Crystal	Space group	System	Method	Substitution energy [eV]
Y₆SbP₂Se₃	P-1, no. 2	As at the P position (As(P)), substituted fraction x = 1/6	GGA-PBEsol	0.29